{"compound": "Li₂NbF₆ (lithium niobium fluoride)", "space_group": "P3̄1m, trigonal", "method": "HSE06", "clamped-ion dielectric permittivity ε(∞)": 2.29, "index of refraction": 1.51, "linear birefringence": 0.010, "R (below Eg)": 0.042, "clamped-ion polarisability [Å³ per formula unit]": 6.95}
{"compound": "Ba₂ZnN₂ (barium zinc nitride)", "space_group": "I4/mmm, tetragonal", "method": "r2SCAN", "averaged Ba self-IFC [N/m]": 78, "averaged Zn self-IFC [N/m]": 228, "averaged N self-IFC [N/m]": 134}